formula & symmetry & system & functional & remark & result \\
\hline
ScZrSnN & P6$_{3}$mc & in the unit cell of ScTiSnN & optB88-vdW & - & N(E) within ~0.2 eV of E$_{F}$ 0.366 states/eV per atom \\
YRhC$_{2}$ & Amm2 & -2% [010] uniaxial strain & DFT-HSE06 & - & N(E) within ~0.2 eV of E$_{F}$ 0.119 states/eV per atom; strain-induced change in total energy 3.617 meV atom⁻¹; σ$_{uniaxial}$ (tensile > 0) -4.448 GPa \\
Nb$_{2}$Ti$_{2}$GeSi & P4mm & - & DFT-HSE06 & - & N(E) within ~0.2 eV of E$_{F}$ 0.424 states/eV per atom \\
ZrPt$_{2}$ & Immm & - & TM & - & N(E) within ~0.2 eV of E$_{F}$ 0.599 states/eV per atom; average Fermi velocity 3.752 10⁵ m/s \\
Ni$_{2}$InSn & Cmcm & - & DFT (LDA) & - & N(E) within ~0.2 eV of E$_{F}$ 0.294 states/eV per atom \\
Ge$_{2}$Sn$_{5}$Si & Cmm2 & - & DFT (LDA) & - & N(E) within ~0.2 eV of E$_{F}$ 0.124 states/eV per atom \\
V$_{2}$Se$_{3}$ & R$\bar{3}$c & - & DFT (LDA) & not the ground state; doubtful & N(E) within ~0.2 eV of E$_{F}$ 0.844 states/eV per atom \\
ZrWSi & Fmmm & - & DFT-HSE06 & - & N(E) within ~0.2 eV of E$_{F}$ 0.500 states/eV per atom \\